DFT results

[HSE06 hybrid DFT] disilicon dinitride oxide (Cmc21), H in an interstitial position adjacent to H in an interstitial position, charge-state-specific ground-state geometry (remark: the pair may not be bound; not checked against measurements): transition level above the valence band top at a hydrostatic volume change of -1.5% (+2/0) = 1.819 eV, transition level above the valence band top at a hydrostatic volume change of +1.5% (+2/0) = 1.687 eV, transition level above the valence band top at -2% biaxial strain in the (001) plane (+2/0) = 1.979 eV, transition level above the valence band top at +2% biaxial strain in the (001) plane (+2/0) = 1.663 eV, transition level above the valence band top at -1% strain under uniaxial stress along [100] (+2/0) = 1.764 eV, transition level above the valence band top at +1% strain under uniaxial stress along [100] (+2/0) = 1.723 eV
[HSE06 hybrid DFT] beta-gallium sesquioxide, C substituting for O adjacent to Mg substituting for Ga, charge-state-specific ground-state geometry (remark: the pair may not be bound; the supercell may bias an open shell's anisotropy; its two charges lie on unlike sites or axes; not checked against measurements): transition level above the valence band top at a hydrostatic volume change of -1.5% (0/-1) = 3.383 eV, transition level above the valence band top at a hydrostatic volume change of +1.5% (0/-1) = 3.290 eV, transition level above the valence band top at +2% biaxial strain in the (001) plane (0/-1) = 2.749 eV, transition level above the valence band top at -1% strain under uniaxial stress along [100] (0/-1) = 3.500 eV, transition level above the valence band top at +1% strain under uniaxial stress along [100] (0/-1) = 3.165 eV